{"formula": "hydrogenated amorphous carbon (a-C:H) with 36% H (modelled as C96H54)", "case": "one H2O molecule, at one cell's bottleneck, in a ring of 24 C atoms, centred 1.65 Å from the nearest atom of the undisturbed glass, closest contact H to C 1.77 Å", "xc": "r2SCAN+rVV10", "remark": "not checked against measurements; the glass is a bond-switching model; for the intact gas, which may also react with the glass", "gas permeation barrier, taken as the maximum insertion energy along the easiest path through the glass with respect to the free gas [eV]": 0.58, "diffusion activation energy E_D (maximum along the most favourable pathway through the glass, measured from the most stable site) [eV]": 1.17, "zero-point contribution to the permeation barrier [eV]": 0.10}
{"formula": "isolated neutral F–In diatomic system", "case": "lowest-lying state found, taken as positive with the positive pole at In", "xc": "scalar-relativistic r2SCAN", "μ at 0.2 Å separation [D]": -2.24, "μ at 0.25 Å separation [D]": -2.79, "μ at 0.3 Å separation [D]": -3.05, "μ at 0.35 Å separation [D]": -3.50, "μ at 0.4 Å separation [D]": -3.41, "μ at 0.45 Å separation [D]": -1.93}